First-principles data

formula  symmetry  system  method  remark  result
Nb2C  Pnma, no. 62  N-for-C substitution (N_{C}), site fraction 1/8  GGA-PBEsol  -  substitutional energy -1.58 eV
Sn2S3Se  P3m1  I substituting for S (site 3 of 3), 1 in 12  MACE-MPA-0+D3(BJ) (machine-learned potential)  -  substitutional energy 0.17 eV
HfPtSe2Te2  -  neutral Te vacancy (next to 1 Hf and 2 Pt) in a sheet, 36-atom cell  GGA-PBE  doubtful  electron work function 4.72 eV
Sc2In3AlN6  C2/m, no. 12  -  GGA-PBEsol  -  frequency of the lowest Γ-point optical mode (negative values denote imaginary frequencies) 116.5 1/cm; ⟨ε∞⟩ 8.798; long-wavelength refractive index n∞ averaged over polarisation directions 2.966